delafossite AgInO₂ in R3̄m, [112̄0] axis strained uniaxially by -1% by DFT-PBEsol => elastic strain energy 0.713 meV/atom, applied uniaxial stress (σ > 0 for tension) -1.343 GPa
Ge1 Ir1 Ti1 in P6̄m2 by rVV10 => density of states within about 0.2 eV of the Fermi energy 0.680 states/eV per atom, mean carrier speed at the Fermi energy 4.158 10⁵ m/s
Ba3 Lu4 O9 in R3, (101̄0) in-plane biaxial strain of +2.4%, no out-of-plane cell relaxation by DFT-PBEsol (remark: doubtful: two programs disagree under PBEsol) => elastic strain energy 14.92 meV/atom
tetragonal Ag₂CdI₄ in I4̄2m, biaxial ε∥ = +2.4%, (100) plane by r²SCAN+D4 => wavenumber of the lowest-lying optical phonon at the Brillouin zone centre (negative if imaginary) 27.49 cm⁻¹, ⟨ε∞⟩ 4.388, polarization-averaged long-wavelength refractive index 2.095
K2 La1 O4 Y1 in P2/m by DFT-r2SCAN => atomic volume 17 Å^3/atom
Cu in Fm-3m, -2% uniaxial strain along [001] by r²SCAN+D3(BJ)-ATM => density of states within about 0.2 eV of the Fermi energy 0.283 states/eV per atom, mean carrier speed at the Fermi energy 11.45 10⁵ m/s, Drude plasma energy ħω_p averaged over directions 9.330 eV, free-carrier plasma energy in the ab plane 9.341 eV, Drude plasma frequency for light polarized along c 9.307 eV, direction-averaged resistivity scaling figure of merit (ρ0λ) 6.505 10⁻¹⁶ Ω m² [experimental value: unstrained Cu (Fm-3m): plasma energy = 9 eV (approximate, Drude plasma energy), plasma energy = 9.3 eV (bulk, Drude parameter), plasma energy = 8.7 eV (Drude fit with constant interband permittivity)]
Nb1 Ru3 Ta1 in Cmcm by PET-MAD-S 1.6 (machine-learned potential) => wavenumber of the lowest-lying optical phonon at the Brillouin zone centre (negative if imaginary) 83.46 cm⁻¹
Hf1 N4 Ti1 W2 in Pmm2 by DFT-HSE06 => calculated bandgap energy 0.0 eV
N3 Sc2 Zr1 in Immm by HSE12s => compression modulus 244 GPa
Ca4 Mg1 S5 in Immm by SevenNet-l3i5+D3(BJ) (machine-learned potential) => compression modulus 64 GPa
Al1 Mo2 Rh1 in Pmmm by DFT-PBEsol => shear sound speed (polycrystalline) 2.645 km s⁻¹, elastic Debye temperature θD 364.2 K
C1 Hf1 Zr2 in C2/c by DFT-PBEsol => density of states within about 0.4 eV of the Fermi energy 0.840 states/eV per atom, largest normal-mode wavenumber at the simulation cell's Brillouin-zone center 588.4 cm⁻¹, E_mix (ref. Zr₃C and Hf₃C, both Immm) 5.378 meV/atom